Calculated properties

* Ru<sub>3</sub>YSi<sub>2</sub> [P6/mmm, no. 191]: DFT-PBEsol volume 15.8 Å³ per atom